ordered Na<sub>0.5</sub>Li<sub>0.5</sub>TaO<sub>3</sub> (space group Cmmm) by GW (G0W0 from PBE) → calculated direct gap E<sub>g</sub>,dir 3.990 eV
AlInB2Sb4 (space group P-4m2), +1% biaxial strain in the (110) plane by GGA-PBE → DOS within ~0.4 eV of E<sub>F</sub> 0.146 states/eV per atom, strain energy E<sub>s</sub> 1.500 meV atom⁻¹, average in-plane stress (tensile positive) 0.927 GPa
lonsdaleite (C) (space group P63/mmc), at 4 GPa by rSCAN → harmonic mean of the directional hole effective masses 0.421 m₀; vs experiment: C (diamond, Fd-3m) at ambient pressure: hole mass 1.1 m_e (300 K)
Ni<sub>9</sub>Pt<sub>2</sub>Mn (space group P4/mmm) by GGA-PBE → atomic volume 12 Å3/atom
Cr<sub>2</sub>Cl<sub>5</sub> (space group C2/c) by GGA-PBE → lattice constant a 9.865 Å, lattice parameter b 8.907 Å, cell parameter along the c axis 8.608 Å, ρ<sub>calc</sub> 2.892 g/cm^3, mean nearest-neighbor separation 2.365 Å, β (conventional cell) 121.3 °
LaMoSb<sub>3</sub> (space group Pbcm), using the LaCrSb<sub>3</sub> cell parameters by GGA-PBE → DOS within ~0.4 eV of E<sub>F</sub> 0.627 states/eV per atom
Al<sub>3</sub>P<sub>2</sub>As (space group P3m1), +0.8% equibiaxial strain in (0001) by GGA-PBE → perpendicular strain ε<sub>⊥</sub> along the (0001) normal -0.397 %
KBiO<sub>2</sub> (space group R-3m) by GGA-PBEsol → calculated electronic band gap 0.9 eV
BN (space group Fmm2), uniaxially strained by -2% along [010] by rev-vdW-DF2 → frequency of the lowest Γ-point optical mode (negative values denote imaginary frequencies) 740.4 cm-1
KBiTi<sub>2</sub>O<sub>6</sub> (space group Fm-3m), using the KBiHf<sub>2</sub>O<sub>6</sub> cell parameters by GGA-PBE (remark: doubtful) → harmonic mean of the directional hole effective masses 1.641 m₀
NaAlTe<sub>2</sub> (space group I4/mcm) by PET-OMAD-S+D3(BJ) (machine-learned potential) → atomic volume 26 Å3/atom
Pd<sub>2</sub>CoAl (space group P3m1), external pressure of 2.5 GPa by BLYP → calculated electronic band gap 0.0 eV